Task: estimate the rev-vdW-DF2 result for Ti(NH2)Cl3* → Ti(NH)Cl3* + H* on N/Ti-terminated TiN(100).
Answer: r(N···H) of the scissile bond in the transition structure 1.41 Å, magnitude of the imaginary frequency at the transition state in the rigid-slab approximation 1456 cm^-1, net Bader charge of the adsorbate at the transition state -0.75 e and change in forward activation energy on including zero-point energy -0.17 eV

Task: estimate the rev-vdW-DF2 result for the NH(a) → H(a) + N(a) dissociation step on the Mo(321) facet.
Answer: r(N···H) of the scissile bond in the transition structure 1.43 Å, magnitude of the imaginary frequency at the transition state in the rigid-slab approximation 1338 cm^-1, net Bader charge of the adsorbate at the transition state -1.19 e and change in forward activation energy on including zero-point energy -0.16 eV

Task: estimate the rev-vdW-DF2 result for the reaction Mo((CH3)3CNH)((CH3)3CN)(NH)* → Mo((CH3)3CNH2)((CH3)3CN)N* on Mo/N-terminated β-Mo2N(001).
Answer: r(N···H) of the scissile bond in the transition structure 1.37 Å, forming N-H bond distance at the TS 1.34 Å, magnitude of the imaginary frequency at the transition state in the rigid-slab approximation 1478 cm^-1, net Bader charge of the adsorbate at the transition state -1.01 e and change in forward activation energy on including zero-point energy -0.12 eV